First-principles data

| crystal | space group | case | method | remark | result |
|---|---|---|---|---|---|
| trigonal ordered TaWSe2.5Te1.5 | P3m1, #156 | substitutional phosphorus on the selenium site (site 2 of 5), 1 in 15 | PBE+D3(BJ) | doubtful | density of states within about 0.4 eV of the Fermi level 0.460 states/eV per atom |
| trigonal PdTeSe | P3m1, #156 | neutral hydrogen in an interstitial position, 27-atom cell | PBEsol | - | density of states within about 0.4 eV of the Fermi level 0.417 states/eV per atom |
| orthorhombic RuPtO4 | Cmmm, #65 | neutral platinum vacancy defect, 24-atom cell | PBEsol | - | density of states within about 0.4 eV of the Fermi level 0.548 states/eV per atom |
| tetragonal LiFeP | P4/nmm, #129 | - | PBEsol | - | density of states within about 0.4 eV of the Fermi level 0.517 states/eV per atom |
| orthorhombic ordered NbW0.5Mo0.5S4 | Pmm2, #25 | substitutional bismuth on the niobium site (site 1 of 2), 25% Bi | r2SCAN+rVV10 | - | density of states within about 0.4 eV of the Fermi level 0.370 states/eV per atom |
| tetragonal La2MnFeSi2 | P-4m2, #115 | - | PBEsol | - | density of states within about 0.4 eV of the Fermi level 0.971 states/eV per atom; spin polarisation near the Fermi level -39.78 %; largest spin moment on one atom 1.603 μB; energy of mixing from LaFeSi and LaMnSi in the P4/nmm structure 12.71 meV/atom |
| rhombohedral Ti2Al5 | R-3m, #166 | neutral aluminum antisite on the titanium site, 28-atom cell | optB88-vdW | - | density of states within about 0.4 eV of the Fermi level 0.613 states/eV per atom |
| hexagonal ScV2N2Br | P-6m2, #187 | - | PBEsol | - | density of states within about 0.4 eV of the Fermi level 0.709 states/eV per atom |
| cubic WReO6 | Fm-3m, #225 | - | r²SCAN | doubtful | density of states within about 0.4 eV of the Fermi level 0.143 states/eV per atom |
| orthorhombic ordered Si1.5Ge0.5C | Imm2, #44 | substitutional phosphorus on the carbon site, 10% P | PBE | - | density of states within about 0.4 eV of the Fermi level 0.148 states/eV per atom |
| cubic Sc4CN3 | Pm-3m, #221 | - | r2SCAN+D3(BJ) | - | density of states within about 0.4 eV of the Fermi level 0.232 states/eV per atom; shear modulus (Hill average) 146.3 GPa; Young's modulus (Hill average) 354.0 GPa; highest zone-centre vibration of the computed cell 552.6 cm⁻¹; energy of mixing from ScN and ScC in the Fm-3m structure 27.09 meV/atom; Poisson's ratio (Hill average) 0.209 |
| hexagonal TaMoS4 | P-6m2, #187 | neutral sulfur vacancy defect (next to 3 Ta), 24-atom cell | PBEsol | - | density of states within about 0.4 eV of the Fermi level 0.250 states/eV per atom |
| hexagonal ZrTaN2 | P-6m2, #187 | - | PBEsol | - | density of states within about 0.4 eV of the Fermi level 0.360 states/eV per atom |
| monoclinic ordered Hf0.5Ti0.5WSi2 | Pm, #6 | substitutional arsenic on the silicon site (site 1 of 8), 1 in 16 | r²SCAN | - | density of states within about 0.4 eV of the Fermi level 0.487 states/eV per atom |
| RuNiAl2 | Fm-3m | neutral Ru vacancy, 32-atom cell | PBEsol | - | density of states within about 0.4 eV of the Fermi level 0.335 states/eV per atom |
| tetragonal AgCuIn4 | I422, #97 | substitutional germanium on the indium site, 25% Ge | r²SCAN | - | density of states within about 0.4 eV of the Fermi level 0.306 states/eV per atom |